Calculated properties

Compound, Symmetry, Theory, Intrinsic resistivity at 300 K [μΩ-cm]
Sc₃Ni₂, "I4/mmm, tetragonal", r2SCAN, 24.7